Computed values

1. manganese thorium iodide (MnThI6) in R-3: r2SCAN+U enthalpy of formation -1.2 eV atom⁻¹